Calculated properties

| Compound | Case | Theory | Remark | d(Ca–Ge) for the nearest Ge atom among the neighbours of Ca and of its original site [angstrom] | Longitudinal spring constant between calcium and its nearest germanium atom among the neighbors of its relaxed and initial positions [eV/Å²] | Length of each of the 2nd through 3rd shortest Ca–Ge contacts, counting neighbors of Ca and of its unrelaxed position [angstrom] | Ca–Ge stretching force constant for the 2nd to 3rd nearest Ge atoms among the neighbors of Ca and of its initial site [eV/Å²] | Ca–Ge distance (4th nearest Ge among the neighbors of Ca and of its original site) [angstrom] | Ca–Ge bond-stretching force constant (4th closest Ge atom among the neighbours of Ca and of its original site) [eV/Å²] |
|---|---|---|---|---|---|---|---|---|---|
| zinc-blende Ge0.5Si0.5 | Ca substituting for Si (CaSi), ordered model, neutral, Ca relaxed off the site | DFT-HSE06 | rough, as its electronic state depends on the k-points; rough, as it relaxed to another structure than r2SCAN's; that move may be an artifact of one k-point; rough, as its distortion may be an artifact of one k-point | 2.86 | 4.6 | 2.88 | 3.5 | 2.98 | 2.5 |